First-principles data

The neutral Va_{Si} defect (site 5 of 8) in SnGe5Si8 in Cm (28-atom supercell, elemental reference states) was studied in r2SCAN, where its defect formation energy equals 1.96 eV.